First-principles data

According to HSEsol, CaPd2Si2Sn4Sr (C2, No. 5) (on the lattice of SrCaPd2Ga4Si2) has a density of states within about 0.2 eV of the Fermi energy of 0.310 states/eV per atom. According to DFT-r2SCAN, NbCr3Al2C2 (P3m1) (-3% biaxial strain in the (0001) plane, other dimensions held) (remark: doubtful: the average over energy may be far from the value at the Fermi level itself, and can even change the other way) has a density of states within about 0.2 eV of the Fermi energy of 0.593 states/eV per atom. At the DFT-r2SCAN level, SnMo2Se4Te2 (Cm) (remark: doubtful: it includes the strain energy of another functional's geometry) shows a ΔEf of -0.3 eV per atom. According to DFT-PBEsol, GeO4U (I41/amd, No. 141) (remark: doubtful) has a density of states within about 0.4 eV of the Fermi energy of 0.932 states/eV per atom, a spin polarisation in the vicinity of the Fermi level of 97.45 % and a max. atomic spin moment ms of 1.624 Bohr magnetons. At the DFT (LDA) level, AgGaHg2SSe3 (Cm, No. 8) (remark: doubtful: it includes the strain energy of another functional's geometry) shows a ΔEf of -0.3 eV per atom. At the MACE-MPA-0 (machine-learned potential) level, Ag4AuZn4 (I4/mmm, No. 139) (remark: doubtful: it relaxed to a cell whose proportions differ from the given one's by over 8%) shows a Hill-averaged shear modulus GH of 18.19 GPa, a VRH-averaged elastic modulus E of 51.03 GPa, a C11 of 99.47 GPa, a C12 of 82.25 GPa, a C13 of 85.27 GPa and a C33 of 86.95 GPa. According to DFT (LDA), AsFeNi5 (P4/mmm, No. 123) has a net magnetization of 0.7 μB per atom. According to DFT-PBEsol, a free-standing 2D crystal of FIPb (-1% uniaxial strain in its plane, at right angles to a shortest lattice vector) has a VBM depth below vacuum of 6.5 eV. According to optB86b-vdW, Cr4GaNiS8 (F-43m, No. 216) has a computed E_gap of 0.0 eV. According to DFT-r2SCAN, CoPd3Sn4 (P-3m1) has a density of states within about 0.2 eV of the Fermi energy of 0.481 states/eV per atom, a Hill-averaged shear modulus GH of 44.85 GPa, a VRH-averaged elastic modulus E of 119.9 GPa, a C11 of 161.7 GPa, a C12 of 109.5 GPa and a C13 of 87.14 GPa. According to PET-OMat-S (machine-learned potential), Cu3Au-type Pd3Sn has a ΔEf of -0.5 eV per atom. According to SCAN+rVV10, Hf4InGa (Cmmm) (+2.4% uniaxial strain along [010]) has a density of states within about 0.2 eV of the Fermi energy of 0.373 states/eV per atom.